Computed values

bare WC(0001), ending in W, etch step CCl4(g) → CCl3 (on 3 W) + Cl (on 3 W) (CCl4 breaking its C-Cl bond), 0.88 nm² cell / rev-vdW-DF2//r2SCAN+rVV10 (remark: not checked against measurements) / E_ads before reaction (negative = bound) -1.70 eV / E(product) − E(separated reactants) -3.65 eV